Simulation summary

ZnPbAs2 (I-42d) | r²SCAN | DOS within ~0.2 eV of EF 0.030 states/eV per atom
CdAgBi (P63mc) | WC | DOS within ~0.2 eV of EF 0.402 states/eV per atom